{"formula": "Pd5B2/diamond(001)", "xc": "r2SCAN with HSE06 band edges", "remark": "this method failed its lab check", "electron barrier [eV]": 4.35, "hole barrier [eV]": 0.94}
{"formula": "Cmcm Pd3Te2(010) on I-42d ZnGeAs2(110)", "xc": "r2SCAN+rVV10 with HSE06 band edges", "remark": "this method failed a lab check: a barrier's change between two metals on one substrate", "electron barrier [eV]": 0.68, "hole barrier [eV]": 0.34}
{"formula": "AuPb2 on 4H-SiC(000-1)", "xc": "r2SCAN with HSE06 band edges", "remark": "this method failed its lab check", "electron barrier [eV]": 1.52, "hole barrier [eV]": 1.61}
{"formula": "film of cubic Ti2C(100) on hexagonal LaSeF(10-10)", "xc": "r2SCAN+rVV10 with HSE06 band edges", "remark": "this method failed a lab check: a barrier's change between two metals on one substrate", "electron barrier [eV]": -0.19, "hole barrier [eV]": 2.64}
{"formula": "film of tetragonal FePt(100) on rhombohedral CaCN2(01-12)", "xc": "r2SCAN+rVV10 with HSE06 band edges", "remark": "this method failed a lab check: a barrier's change between two metals on one substrate", "electron barrier [eV]": 2.25, "hole barrier [eV]": 2.60}
{"formula": "ErSb/InGaP2(110)", "xc": "r2SCAN with HSE06 band edges", "remark": "this method failed a lab check: a barrier's change between two contacts on one III–V crystal; this method failed a lab check: a barrier's change between two nitrides or other such compounds on Si or Ge; 4f levels left out", "electron barrier [eV]": 0.80, "hole barrier [eV]": 0.93}
{"formula": "Zr0.8Hf0.2O1.45N0.36/SiGe insulator-semiconductor interface", "xc": "r2SCAN with hybrid band edges", "remark": "a learned potential made the glass; this method failed its lab check", "electron barrier [eV]": 1.358, "hole barrier [eV]": 2.217}
{"formula": "film of rhombohedral Sb(0001) on rhombohedral NaScO2(10-14)", "xc": "r2SCAN+rVV10 with HSE06 band edges", "remark": "this method failed a lab check: a barrier's change between two metals on one substrate", "electron barrier [eV]": 3.88, "hole barrier [eV]": 1.91}